We ran GGA-PBEsol on Al4As3P [P-43m] and found that its estimated Vickers hardness (empirical correlation) is 6.192 GPa, its longitudinal sound speed in the polycrystalline material is 6.195 km/s, its isotropic aggregate V_S is 3.474 km/s and its Debye characteristic temperature from elastic data is 409.4 K.